Simulation summary

compound; space group; case; functional; result
SrPd3Pt2; Cmmm; -; PBE; cell volume per atom 19 Å³/atom
cubic Al1 N1 Sc3; Pm-3m; neutral antisite Al on the N sublattice, 40-atom supercell; rVV10; density of electronic states g(E) within roughly 0.4 eV on either side of the Fermi level 0.479 states/eV per atom
trigonal Pt2 S1 Te3; P3m1; -; LDA; cell volume per atom 22 Å³/atom
tetragonal Ni1 Ru1; P4/mmm; -; r2SCAN; "unit-cell parameter a 2.570 angstrom; lattice constant c 3.656 angstrom; density ρ 10.98 g/cm³; mean nearest-neighbor separation 2.570 angstrom; smallest interatomic separation 2.570 angstrom"